Relaxed structures from a DFT study of these cases:
- an N dangling bond (backed by three Ga) with added F near the interface of Si3N4 on the polar faces of GaN
- an N dangling bond (backed by three Ga) near the interface of Si3N4 on the polar faces of GaN

They can include metastable forms and reference structures, such as a clean host or a free molecule. Learned potentials proposed many of the starting structures, and made any amorphous part.

A periodic cell (FGa75H20N146Si50, charge -1, net moment 1 μB), relaxed in r2SCAN:
292
Lattice="11.4786 0 0 -0.4415 11.4701 0 -0.2932 -0.2245 23.9293" pbc="T T T"
N 10.107 1.211 0.38
N 0.033 6.601 0.544
N 9.158 4.361 0.702
N 1.652 0.416 0.841
N 6.939 1.97 0.824
N 3.799 2.715 0.847
N 0.744 3.553 0.833
N 6.121 4.971 0.771
N 2.146 8.842 0.831
N 10.541 9.606 0.766
N 4.234 11.096 0.803
N 3.04 5.766 0.874
N 8.306 7.322 0.91
N 5.234 8.069 0.862
N 7.396 10.405 1.038
Ga 8.695 2.465 1.231
Ga 9.218 10.951 1.238
Ga 0.358 1.661 1.322
Ga 10.113 7.808 1.321
Ga 6.488 0.256 1.38
Ga 5.651 3.174 1.417
Ga 10.928 4.853 1.415
Ga 4.741 6.252 1.4
Ga 1.769 7.018 1.372
Ga 0.829 10.167 1.398
Ga 3.326 0.912 1.469
Ga 2.555 4.081 1.474
Ga 7.835 5.551 1.458
Ga 6.992 8.596 1.459
Ga 3.897 9.325 1.481
N 0.332 1.732 3.315
N 8.777 2.488 3.259
N 10.95 4.821 3.337
N 10.098 7.835 3.294
N 9.209 10.924 3.256
N 6.512 0.181 3.367
N 3.449 0.946 3.414
N 5.627 3.257 3.377
N 2.549 3.997 3.415
N 7.86 5.533 3.383
N 4.801 6.309 3.376
N 1.679 7.081 3.355
N 6.986 8.603 3.405
N 3.893 9.353 3.401
N 0.804 10.114 3.365
Ga 6.992 1.981 3.93
Ga 1.657 0.446 3.984
Ga 10.07 1.222 3.969
Ga 3.88 2.731 4.035
Ga 0.782 3.497 3.991
Ga 9.193 4.251 3.973
Ga 6.087 5.024 4.016
Ga 3.013 5.801 3.981
Ga -0.068 6.592 4.009
Ga 8.334 7.331 3.981
Ga 5.224 8.078 4.032
Ga 2.11 8.852 4.02
Ga 10.513 9.633 3.955
Ga 7.439 10.412 3.96
Ga 4.327 11.149 4.037
N 10.082 1.215 5.939
N 6.995 1.98 5.912
N 0.799 3.502 5.949
N 9.206 4.267 5.926
N 3.014 5.801 5.946
N 8.333 7.342 5.933
N 10.518 9.642 5.919
N 7.444 10.408 5.926
N 1.674 0.453 5.957
N 3.89 2.739 5.982
N 6.105 5.029 5.959
N -0.074 6.576 5.957
N 5.22 8.092 5.973
N 2.122 8.87 5.966
N 4.332 11.155 5.985
Ga 7.876 5.551 6.55
Ga 6.553 0.202 6.581
Ga 3.436 0.96 6.617
Ga 0.366 1.725 6.619
Ga 8.752 2.484 6.571
Ga 5.665 3.238 6.585
Ga 2.566 4.02 6.601
Ga 10.97 4.782 6.585
Ga 4.777 6.298 6.594
Ga 1.705 7.081 6.591
Ga 10.092 7.873 6.586
Ga 6.997 8.623 6.559
Ga 3.889 9.367 6.602
Ga 0.798 10.145 6.612
Ga 9.203 10.904 6.592
N 6.545 0.195 8.546
N 8.757 2.495 8.525
N 5.663 3.238 8.537
N 10.993 4.788 8.536
N 7.878 5.565 8.489
N 4.787 6.29 8.541
N 1.72 7.088 8.533
N 10.109 7.903 8.537
N 6.994 8.628 8.505
N 3.89 9.357 8.542
N 3.441 0.966 8.573
N 0.385 1.727 8.591
N 2.575 4.019 8.559
N 0.814 10.144 8.583
N 9.211 10.907 8.556
Ga 9.205 4.3 9.12
Ga -0.051 6.6 9.132
Ga 8.334 7.354 9.109
Ga 5.233 8.084 9.137
Ga 10.082 1.225 9.189
Ga 6.991 1.981 9.18
Ga 3.896 2.75 9.22
Ga 0.833 3.512 9.244
Ga 6.127 5.019 9.156
Ga 3.015 5.8 9.205
Ga 2.134 8.86 9.225
Ga 7.44 10.399 9.18
Ga 4.316 11.141 9.173
Ga 1.702 0.438 9.281
Ga 10.543 9.68 9.278
N 9.209 4.344 11.042
N -0.042 6.635 11.049
N 8.353 7.381 11.02
N 10.066 1.244 11.128
N 6.998 1.975 11.144
N 6.147 4.991 11.107
N 5.249 8.052 11.07
N 7.428 10.403 11.148
N 4.279 11.098 11.106
N 3.9 2.759 11.174
N 0.838 3.527 11.241
N 3.017 5.804 11.15
N 2.154 8.837 11.184
N 1.714 0.423 11.255
N 10.558 9.746 11.308
Ga 6.476 0.172 11.707
Ga 8.781 2.569 11.694
Ga 10.972 4.871 11.653
Ga 7.882 5.628 11.712
Ga 4.809 6.261 11.721
Ga 10.106 7.896 11.717
Ga 7.005 8.59 11.695
Ga 5.671 3.224 11.783
Ga 1.689 7.055 11.828
Ga 3.942 9.288 11.763
Ga 3.483 0.963 11.869
Ga 0.355 1.709 11.853
Ga 2.614 4.056 11.942
Ga 9.128 11.002 11.867
Ga 0.935 10.103 12.027
H 3.677 1.103 13.44
H 0.223 1.512 13.389
N 6.108 0.059 13.535
N 8.972 2.951 13.541
N 10.822 5.203 13.583
N 8.11 5.779 13.618
N 5.034 6.121 13.615
N 10.032 7.817 13.604
N 7.008 8.281 13.572
N 4.085 8.696 13.75
N 2.967 4.296 13.816
N 1.435 7.125 13.751
N 9.035 -0.004 13.926
N 5.588 3.152 13.877
H 0.011 4.534 14.002
N 1.579 9.805 13.987
H 6.562 3.401 14.089
Si 9.177 4.576 14.073
Si 8.432 7.429 14.134
H 4.282 9.63 14.143
Si 5.529 7.629 14.219
Si -0.191 6.844 14.272
Si 4.571 4.674 14.377
H 0.501 2.648 14.47
Si 2.42 8.331 14.509
H 9.316 10.956 14.481
Si 5.625 1.354 14.61
Si 6.958 11.194 14.605
Si 8.86 1.72 14.713
N 0.582 3.405 15.153
N 7.283 1.393 15.288
Si 2.199 3.925 15.293
Si 0.905 10.577 15.291
N 1.522 0.788 15.535
N 9.232 4.321 15.735
N 10.683 10.608 15.725
N 8.517 7.882 15.809
N 4.676 0.459 15.918
N 10.125 1.826 15.903
N 3.383 2.737 15.854
N 5.748 7.67 15.916
N 6.557 10.184 15.871
N -0.363 6.807 16.019
N 4.713 4.843 16.111
Si 10.642 3.451 16.167
N 2.872 8.037 16.194
Si -0.105 0.772 16.318
Si 3.035 1.171 16.287
H 9.08 5.111 16.35
N 1.971 5.266 16.436
Si 7.113 8.639 16.456
Si 9.812 7.611 16.899
N 1.314 10.008 16.93
Si 5.314 10.849 16.947
Si 4.548 3.34 16.996
Si 4.463 7.936 16.956
H 6.442 2.053 17.069
Si 0.497 5.755 17.17
Si 3.47 5.415 17.253
Si -0.34 10.172 17.358
N 11.08 4.199 17.609
H 6.833 5.963 17.583
Si 2.55 9.149 17.623
N 4.279 9.577 17.583
N 5.708 2.342 17.723
N 2.606 1.348 17.935
N -0.152 0.292 18.04
N 10.345 8.884 18.006
N 9.405 6.436 18.059
N 7.285 8.774 18.082
N 6.872 0.051 18.245
N 3.509 3.993 18.211
N 4.105 6.719 18.167
H 2.057 0.607 18.346
Si 7.865 6 18.62
N 0.582 6.735 18.619
H 8.708 2.11 18.682
Si 2.672 2.727 18.943
Si 7.352 10.18 18.947
Si 10.015 3.869 19.02
N 9.624 2.177 19.119
Si 5.945 1.253 19.151
N 8.314 4.403 19.201
Si 10.32 0.642 19.444
Si 10.523 6.499 19.38
N 2.128 8.829 19.368
N 8.961 10.628 19.591
Si 10.053 9.245 19.703
Si 4.288 6.298 19.896
N 4.982 -0.06 19.993
N 1.283 3.007 19.954
Si 1.596 7.246 19.953
N 3.788 2.296 20.147
N 10.894 4.948 20.065
N 7.453 6.619 20.15
N 5.388 4.884 20.188
N 2.552 5.838 20.262
N 6.401 2.502 20.357
Si 7.087 4.142 20.373
N 9.806 7.713 20.402
N 2.117 0.296 20.495
N 6.669 9.708 20.502
Si 1.105 4.633 20.588
N 4.877 7.863 20.589
N -0.05 9.834 20.647
Si 1.693 10.041 20.602
Si 3.745 0.736 20.801
Si 4.893 3.344 20.773
Si 4.774 9.755 20.846
Si 6.567 7.901 20.889
Si 1.104 1.579 21.044
N 10.965 0.93 21.143
H -0.412 10.652 21.155
Si 8.639 6.95 21.45
H 0.144 8.2 21.542
H 7.523 1.558 21.599
N 0.696 7.341 21.575
N 3.11 9.893 21.713
N 8.163 0.823 21.931
Si 7.077 10.681 21.954
N 7.367 4.301 22.159
N 0.828 4.802 22.311
N 7.461 7.76 22.326
Si 9.749 1.352 22.442
N 4.515 3.608 22.433
N 9.635 5.867 22.38
N 4.005 0.955 22.482
N 1.648 2.276 22.537
N 10.146 3.051 22.531
N 5.477 10.332 22.468
H 5.41 6.069 22.579
F 8.435 10.098 22.629
Si -0.119 6.185 22.654
Si 8.965 4.329 22.862
Si 5.781 4.7 22.947
Si 3.387 2.419 23.05
Si 0.385 3.346 23.036
Si 3.949 10.87 22.99
H 1.905 8.614 23.738
H 10.276 9.401 23.676
H 7.834 7.246 23.786
H 4.976 7.873 23.77

A periodic cell (FGa75H20N146Si50), relaxed in r2SCAN:
292
Lattice="11.4786 0 0 -0.4415 11.4701 0 -0.2932 -0.2245 23.9293" pbc="T T T"
N 10.186 1.248 0.456
N 0.042 6.64 0.531
N 9.189 4.412 0.688
N 7.011 1.964 0.802
N 3.852 2.714 0.833
N 0.777 3.582 0.835
N 6.149 4.99 0.765
N 2.201 8.864 0.845
N 10.576 9.643 0.805
N 4.343 11.089 0.767
N 1.71 0.432 0.855
N 3.079 5.79 0.866
N 8.325 7.392 0.904
N 5.316 8.099 0.95
Ga 8.752 2.519 1.272
Ga 10.093 7.83 1.345
N 7.524 10.442 1.349
Ga 0.44 1.7 1.364
Ga 5.712 3.191 1.407
Ga 10.957 4.891 1.418
Ga 7.879 5.646 1.434
Ga 4.775 6.273 1.424
Ga 1.793 7.035 1.363
Ga 0.882 10.181 1.419
Ga 9.362 11.025 1.397
Ga 6.52 0.317 1.523
Ga 3.399 0.906 1.462
Ga 2.603 4.098 1.462
Ga 3.954 9.343 1.512
Ga 7.07 8.509 1.679
N 0.373 1.75 3.343
N 8.811 2.507 3.285
N 10.982 4.84 3.34
N 10.135 7.86 3.339
N 3.492 0.953 3.413
N 5.669 3.266 3.371
N 2.586 4.007 3.406
N 7.888 5.546 3.389
N 4.828 6.322 3.397
N 1.711 7.095 3.354
N 3.926 9.373 3.432
N 0.836 10.132 3.384
N 9.253 10.951 3.359
N 6.538 0.214 3.461
N 7.012 8.607 3.575
Ga 1.698 0.461 4.001
Ga 10.113 1.259 4.024
Ga 7.026 2.017 3.991
Ga 3.917 2.743 4.032
Ga 0.818 3.521 4
Ga 9.221 4.279 3.986
Ga 6.124 5.038 4.024
Ga 3.039 5.811 3.987
Ga -0.034 6.61 4.023
Ga 8.384 7.322 4.038
Ga 2.139 8.863 4.035
Ga 10.559 9.639 4.011
Ga 5.231 8.082 4.096
Ga 7.468 10.431 4.054
Ga 4.347 11.161 4.089
N 9.23 4.277 5.942
N 1.7 0.464 5.973
N 10.108 1.234 5.98
N 7.02 1.998 5.955
N 3.914 2.748 5.984
N 0.822 3.515 5.958
N 6.126 5.037 5.971
N 3.033 5.808 5.954
N -0.05 6.584 5.973
N 8.364 7.342 5.985
N 5.23 8.097 6.025
N 2.141 8.879 5.983
N 10.545 9.652 5.965
N 7.468 10.425 5.996
N 4.351 11.164 6.026
Ga 6.569 0.217 6.62
Ga 3.456 0.974 6.636
Ga 0.395 1.74 6.638
Ga 8.777 2.502 6.604
Ga 5.682 3.253 6.605
Ga 2.588 4.028 6.605
Ga 10.992 4.792 6.597
Ga 7.897 5.553 6.574
Ga 4.793 6.298 6.613
Ga 1.725 7.087 6.602
Ga 10.12 7.878 6.618
Ga 7.018 8.623 6.587
Ga 3.902 9.374 6.634
Ga 0.824 10.157 6.637
Ga 9.233 10.918 6.631
N 7.888 5.566 8.512
N 1.726 7.092 8.543
N 7.005 8.629 8.532
N 6.554 0.199 8.578
N 3.453 0.973 8.589
N 0.399 1.731 8.609
N 8.768 2.5 8.554
N 5.674 3.24 8.554
N 2.585 4.021 8.564
N 11.001 4.792 8.55
N 4.796 6.289 8.558
N 10.121 7.908 8.566
N 3.899 9.361 8.569
N 0.828 10.155 8.607
N 9.225 10.913 8.588
Ga 9.214 4.304 9.137
Ga -0.044 6.602 9.145
Ga 8.343 7.356 9.126
Ga 5.243 8.084 9.146
Ga 10.096 1.231 9.207
Ga 7 1.983 9.199
Ga 3.905 2.755 9.225
Ga 0.842 3.518 9.249
Ga 6.137 5.019 9.165
Ga 3.021 5.802 9.204
Ga 2.141 8.861 9.233
Ga 7.452 10.399 9.195
Ga 4.324 11.146 9.186
Ga 1.716 0.448 9.297
Ga 10.556 9.683 9.295
N 8.35 7.378 11.041
N 10.07 1.244 11.146
N 9.203 4.341 11.059
N 6.147 4.986 11.113
N 3.009 5.802 11.147
N -0.054 6.635 11.063
N 5.249 8.048 11.081
N 4.28 11.096 11.12
N 6.998 1.961 11.165
N 3.902 2.759 11.179
N 0.832 3.528 11.245
N 2.15 8.833 11.186
N 7.436 10.395 11.162
N 1.726 0.432 11.281
N 10.561 9.745 11.325
Ga 6.482 0.155 11.717
Ga 8.778 2.565 11.702
Ga 10.965 4.868 11.656
Ga 7.876 5.624 11.717
Ga 4.801 6.252 11.704
Ga 10.096 7.899 11.732
Ga 7.002 8.588 11.704
Ga 5.675 3.22 11.781
Ga 1.68 7.05 11.817
Ga 3.936 9.283 11.754
Ga 3.5 0.968 11.869
Ga 0.355 1.714 11.861
Ga 2.607 4.054 11.923
Ga 9.131 11.001 11.874
Ga 0.934 10.104 12.014
H 0.205 1.518 13.397
N 6.097 -0.022 13.545
H 3.804 1.133 13.457
N 8.942 2.948 13.553
N 10.791 5.197 13.586
N 8.08 5.773 13.633
N 5.01 6.096 13.599
N 9.996 7.818 13.628
N 6.981 8.278 13.591
N 1.401 7.121 13.738
N 4.058 8.675 13.743
N 2.95 4.268 13.794
N 9.02 -0.012 13.934
N 5.578 3.131 13.863
H -0.017 4.532 14.005
N 1.569 9.81 13.954
H 6.549 3.375 14.095
Si 9.147 4.569 14.081
Si 8.399 7.416 14.143
H 4.264 9.612 14.126
Si 5.494 7.603 14.19
Si -0.22 6.833 14.259
H 0.439 2.65 14.44
Si 4.556 4.642 14.35
Si 2.383 8.33 14.475
H 9.318 10.962 14.483
Si 5.576 1.313 14.56
Si 6.953 11.166 14.616
Si 8.824 1.707 14.709
N 0.546 3.387 15.143
Si 0.889 10.591 15.242
N 7.242 1.365 15.271
Si 2.17 3.892 15.257
N 1.513 0.797 15.494
N 9.199 4.321 15.747
N 10.664 10.635 15.666
N 3.362 2.725 15.838
N 8.463 7.853 15.848
N 4.644 0.439 15.9
N 10.088 1.826 15.906
N 5.689 7.635 15.9
N 6.581 10.163 15.922
N -0.391 6.78 16.006
N 4.706 4.82 16.081
Si 10.609 3.448 16.165
N 2.798 8.031 16.162
Si -0.109 0.796 16.271
Si 3.012 1.165 16.273
H 9.052 5.114 16.358
N 1.947 5.244 16.382
Si 7.031 8.578 16.433
Si 9.799 7.573 16.883
Si 4.369 7.913 16.893
N 1.282 10.019 16.882
Si 5.263 10.849 16.913
H 6.413 2.047 17.046
Si 4.53 3.329 16.971
Si 0.497 5.74 17.139
Si 3.44 5.381 17.188
Si -0.37 10.186 17.285
N 4.242 9.559 17.527
N 11.072 4.196 17.604
Si 2.502 9.155 17.588
N 5.689 2.347 17.705
H 6.802 6.008 17.786
N 2.575 1.349 17.917
N 10.297 8.902 17.926
N -0.149 0.303 17.993
N 9.386 6.417 18.069
N 4.054 6.683 18.088
N 7.081 8.753 18.143
N 6.851 0.103 18.169
N 3.485 3.992 18.186
H 2.036 0.606 18.334
H 8.739 2.122 18.643
N 0.598 6.736 18.574
Si 7.909 5.954 18.751
Si 2.654 2.726 18.925
Si 7.374 10.347 18.876
Si 10.058 3.869 19.039
Si 5.9 1.258 19.13
N 9.64 2.19 19.11
N 8.345 4.401 19.317
Si 10.56 6.495 19.348
N 2.085 8.844 19.318
Si 10.361 0.672 19.409
N 8.98 10.663 19.494
Si 10.094 9.283 19.622
Si 6.495 8.119 19.707
Si 4.266 6.255 19.807
N 4.922 -0.077 19.885
Si 1.596 7.259 19.93
N 1.278 3.021 19.954
N 3.787 2.301 20.119
N 10.917 4.966 20.062
N 5.418 4.884 20.153
N 7.473 6.821 20.208
N 4.88 7.914 20.244
N 2.555 5.85 20.26
N 9.877 7.753 20.294
N 6.68 9.729 20.315
N 6.383 2.452 20.356
Si 7.108 4.012 20.427
N 2.107 0.317 20.48
Si 1.112 4.645 20.603
N -0.063 9.873 20.592
Si 1.673 10.06 20.562
Si 4.692 9.718 20.724
Si 3.743 0.732 20.767
Si 4.885 3.354 20.752
Si 1.113 1.597 21.048
N 10.975 0.926 21.131
H -0.421 10.696 21.097
Si 8.689 7.25 21.405
N 0.69 7.358 21.543
H 0.151 8.223 21.507
N 3.063 9.859 21.647
Si 7.154 10.127 21.951
N 8.353 0.281 22.167
N 7.362 4.287 22.163
N 5.417 10.176 22.246
N 0.771 4.823 22.312
N 9.553 5.996 22.335
N 8.149 8.663 22.264
N 4.041 0.925 22.449
N 4.521 3.624 22.413
Si 9.803 1.251 22.499
N 1.664 2.294 22.533
N 10.118 3.024 22.522
H 7.588 0.811 22.61
H 5.485 6.112 22.55
Si -0.158 6.232 22.646
Si 8.962 4.381 22.844
Si 5.789 4.722 22.946
Si 3.996 10.813 22.93
Si 3.423 2.399 23.04
Si 0.379 3.35 23.043
H 8.122 8.352 23.241
H 10.282 9.451 23.713
H 1.96 8.649 23.752
H 5.112 7.927 23.863
F 6.857 9.891 23.868

A periodic cell (FGa75H20N146Si50), relaxed in r2SCAN:
292
Lattice="11.4786 0 0 -0.4415 11.4701 0 -0.2932 -0.2245 23.9293" pbc="T T T"
N 10.145 1.225 0.449
N 0.029 6.63 0.545
N 9.181 4.393 0.685
N 6.975 1.964 0.833
N 3.831 2.713 0.843
N 0.76 3.569 0.833
N 6.129 4.98 0.765
N 2.163 8.855 0.834
N 10.528 9.645 0.82
N 4.289 11.09 0.788
N 1.677 0.433 0.852
N 3.052 5.776 0.866
N 8.316 7.339 0.911
N 5.248 8.077 0.869
Ga 8.733 2.483 1.246
N 7.445 10.437 1.233
Ga 0.395 1.69 1.351
Ga 5.68 3.18 1.42
Ga 10.946 4.873 1.417
Ga 4.748 6.258 1.409
Ga 1.779 7.027 1.366
Ga 10.138 7.839 1.357
Ga 0.848 10.181 1.397
Ga 6.468 0.301 1.495
Ga 3.361 0.906 1.464
Ga 2.578 4.086 1.465
Ga 7.847 5.548 1.457
Ga 6.992 8.577 1.489
Ga 3.912 9.338 1.497
Ga 9.33 11.015 1.467
N 0.358 1.75 3.34
N 8.798 2.505 3.28
N 10.967 4.835 3.34
N 10.111 7.853 3.319
N 6.522 0.204 3.44
N 3.472 0.953 3.414
N 5.65 3.269 3.381
N 2.572 4.008 3.409
N 7.875 5.557 3.378
N 4.819 6.326 3.379
N 1.693 7.093 3.354
N 7.007 8.632 3.416
N 3.911 9.368 3.414
N 0.823 10.125 3.372
N 9.255 10.952 3.402
Ga 1.679 0.457 3.997
Ga 10.104 1.269 4.037
Ga 7.014 2.01 3.974
Ga 3.899 2.74 4.038
Ga 0.806 3.516 4.002
Ga 9.21 4.273 3.985
Ga 6.102 5.038 4.024
Ga 3.028 5.812 3.984
Ga -0.05 6.601 4.021
Ga 8.352 7.346 4.007
Ga 5.237 8.093 4.048
Ga 2.127 8.861 4.03
Ga 10.555 9.637 4.019
Ga 7.458 10.435 4.026
Ga 4.332 11.159 4.077
N 7.01 1.993 5.944
N 9.216 4.281 5.938
N 3.026 5.81 5.949
N 1.688 0.461 5.97
N 10.098 1.236 5.989
N 3.903 2.746 5.986
N 0.813 3.514 5.959
N 6.117 5.038 5.964
N -0.064 6.584 5.967
N 8.343 7.353 5.95
N 5.235 8.101 5.984
N 2.135 8.877 5.977
N 10.539 9.645 5.966
N 7.456 10.416 5.971
N 4.341 11.162 6.014
Ga 6.561 0.213 6.609
Ga 3.446 0.97 6.634
Ga 0.388 1.739 6.643
Ga 8.762 2.503 6.604
Ga 5.674 3.25 6.6
Ga 2.58 4.029 6.607
Ga 10.982 4.79 6.598
Ga 7.886 5.56 6.565
Ga 4.788 6.306 6.601
Ga 1.715 7.087 6.6
Ga 10.104 7.875 6.613
Ga 7.007 8.627 6.587
Ga 3.9 9.371 6.62
Ga 0.818 10.154 6.639
Ga 9.221 10.915 6.623
N 5.669 3.24 8.55
N 10.995 4.791 8.549
N 7.883 5.569 8.502
N 4.792 6.292 8.548
N 1.72 7.09 8.54
N 7 8.628 8.527
N 6.551 0.196 8.568
N 3.448 0.969 8.587
N 0.395 1.73 8.611
N 8.76 2.501 8.552
N 2.58 4.021 8.564
N 10.111 7.904 8.559
N 3.897 9.357 8.557
N 0.823 10.15 8.606
N 9.218 10.911 8.58
Ga 9.207 4.305 9.137
Ga -0.05 6.601 9.146
Ga 8.337 7.355 9.131
Ga 5.238 8.083 9.149
Ga 10.089 1.23 9.206
Ga 6.994 1.981 9.198
Ga 3.9 2.753 9.225
Ga 6.132 5.02 9.162
Ga 3.018 5.802 9.205
Ga 2.139 8.859 9.232
Ga 7.447 10.399 9.197
Ga 4.321 11.142 9.185
Ga 1.712 0.444 9.299
Ga 0.837 3.517 9.253
Ga 10.549 9.68 9.294
N 8.348 7.376 11.043
N 10.067 1.242 11.144
N 9.201 4.341 11.058
N 6.145 4.985 11.112
N 3.01 5.801 11.149
N -0.055 6.634 11.064
N 5.25 8.046 11.083
N 4.281 11.093 11.119
N 6.995 1.959 11.163
N 3.9 2.756 11.178
N 0.832 3.527 11.247
N 2.151 8.831 11.186
N 7.433 10.393 11.163
N 1.722 0.427 11.277
N 10.558 9.742 11.325
Ga 6.48 0.154 11.724
Ga 8.776 2.564 11.703
Ga 10.964 4.867 11.66
Ga 7.874 5.623 11.725
Ga 4.801 6.251 11.712
Ga 10.096 7.896 11.74
Ga 7.002 8.586 11.711
Ga 5.672 3.217 11.783
Ga 1.68 7.049 11.822
Ga 3.937 9.281 11.76
Ga 3.494 0.964 11.873
Ga 0.354 1.711 11.862
Ga 2.608 4.052 11.93
Ga 9.13 10.999 11.879
Ga 0.934 10.101 12.018
H 0.207 1.516 13.397
H 3.768 1.115 13.452
N 6.108 -0.016 13.554
N 8.946 2.945 13.554
N 10.796 5.193 13.589
N 8.085 5.771 13.64
N 5.019 6.097 13.606
N 10.002 7.814 13.636
N 6.988 8.278 13.598
N 1.407 7.118 13.743
N 4.065 8.674 13.748
N 2.96 4.268 13.802
N 9.03 -0.017 13.936
N 5.587 3.126 13.868
H -0.012 4.528 14.008
N 1.575 9.805 13.958
H 6.559 3.374 14.09
Si 9.152 4.566 14.087
H 4.268 9.611 14.133
Si 8.404 7.415 14.157
Si 5.502 7.604 14.202
Si -0.213 6.828 14.268
Si 4.565 4.641 14.359
H 0.453 2.65 14.451
Si 2.389 8.326 14.485
H 9.331 10.958 14.486
Si 5.604 1.316 14.583
Si 6.965 11.159 14.626
Si 8.839 1.704 14.713
N 0.557 3.391 15.15
Si 0.901 10.589 15.25
N 7.262 1.361 15.284
Si 2.182 3.893 15.268
N 1.527 0.796 15.5
N 10.676 10.632 15.671
N 3.376 2.725 15.847
N 9.208 4.316 15.753
N 4.662 0.444 15.909
N 10.104 1.824 15.904
N 5.699 7.638 15.912
N 8.472 7.85 15.863
N 6.595 10.161 15.936
N -0.382 6.772 16.015
N 4.719 4.819 16.089
Si 10.62 3.447 16.173
N 2.809 8.028 16.172
Si -0.097 0.792 16.278
Si 3.025 1.163 16.278
H 9.053 5.105 16.367
N 1.96 5.241 16.397
Si 7.043 8.576 16.459
Si 9.812 7.568 16.897
Si 4.379 7.915 16.907
N 1.295 10.018 16.889
Si 5.278 10.85 16.93
Si 4.546 3.327 16.982
H 6.432 2.047 17.076
Si 3.455 5.38 17.202
Si 0.507 5.736 17.154
Si -0.359 10.184 17.293
N 4.249 9.563 17.535
N 11.081 4.194 17.613
Si 2.512 9.156 17.601
N 5.701 2.347 17.727
H 6.814 6.02 17.822
N 2.594 1.342 17.924
N 10.321 8.891 17.933
N -0.134 0.304 17.997
N 9.399 6.415 18.084
N 4.067 6.682 18.102
N 6.854 0.101 18.188
N 3.505 3.989 18.198
N 7.08 8.752 18.171
H 2.045 0.603 18.337
N 0.608 6.727 18.591
H 8.723 2.127 18.683
Si 7.925 5.971 18.785
Si 2.678 2.719 18.934
Si 7.369 10.343 18.914
Si 10.062 3.868 19.047
N 9.645 2.189 19.105
Si 5.91 1.254 19.158
N 8.353 4.406 19.332
N 2.101 8.838 19.331
Si 10.36 0.665 19.407
Si 10.566 6.493 19.371
N 8.993 10.645 19.467
Si 10.107 9.276 19.633
Si 6.502 8.111 19.74
Si 4.276 6.26 19.826
Si 1.605 7.257 19.941
N 4.971 -0.086 19.955
N 1.308 3.022 19.962
N 3.818 2.281 20.12
N 10.926 4.958 20.076
N 5.427 4.881 20.171
N 7.493 6.83 20.241
N 2.566 5.849 20.274
N 9.895 7.752 20.312
N 4.888 7.899 20.279
N 6.403 2.454 20.381
Si 7.112 4.028 20.435
N 6.644 9.73 20.353
N 2.139 0.31 20.495
Si 1.127 4.645 20.61
N -0.039 9.876 20.593
Si 1.701 10.054 20.577
Si 3.77 0.721 20.796
Si 4.896 3.349 20.762
Si 4.76 9.707 20.803
Si 1.137 1.592 21.043
N 11.004 0.937 21.113
H -0.4 10.69 21.106
Si 8.687 7.349 21.462
H 0.159 8.222 21.518
N 0.7 7.358 21.561
N 3.098 9.858 21.675
N 8.381 0.38 21.85
H 7.551 0.976 21.956
Si 7.212 10.066 22.008
N 7.362 4.288 22.177
N 0.778 4.823 22.322
N 8.178 8.692 22.331
Si 9.786 1.276 22.423
N 4.516 3.621 22.419
N 9.548 6.009 22.361
N 5.47 10.098 22.393
N 4.065 0.922 22.476
N 1.673 2.291 22.536
N 10.123 3.033 22.514
H 5.491 6.108 22.562
Si -0.165 6.229 22.645
Si 8.968 4.388 22.835
Si 5.785 4.712 22.942
Si 3.423 2.392 23.048
Si 0.382 3.346 23.038
Si 4.021 10.803 22.956
H 1.926 8.632 23.74
H 10.126 9.437 23.73
F 7.472 10.744 23.718
H 7.995 7.271 23.826
H 4.969 7.909 23.777
